DFT results

r2SCAN+rVV10 run on α-quartz SiO2(0001) surface with 9.7 geminal OH groups per nm², etch step (*O)2SiF2 + CHF3(g) → (*O)SiF3 + *OCHF2 (CHF3 breaking the Si-O back bond), 1.44 nm² cell (remark: charges from the smooth valence density) finished: Bader charge of the reacting O atom at the transition state = -1.51 e, Bader charge of the reacting Si atom at the transition state = 3.29 e, Bader charge of the reacting C atom at the transition state = 1.63 e, Bader charge of the reacting F atom at the transition state = -0.85 e